At the r2SCAN level, tetragonal SnSi (I-4m2, no. 119) shows a calculated band gap of 0.00 eV.

Experimentally, SnSe2 (phase not stated) has a band gap of 1.0 eV (single crystal, indirect). At the r²SCAN+D3(BJ) level, hexagonal SnSe2 (P6222, no. 180) shows a calculated band gap of 0.48 eV.

At the HSEsol level, cubic Mg4SO3 (Pm-3m, no. 221) shows a calculated band gap of 5.24 eV.

At the LDA (VWN) level, a (001) thin film of ScSb (roughly 12 Å in thickness, outermost Sc sites occupied by Gd) shows a calculated band gap of 0.00 eV.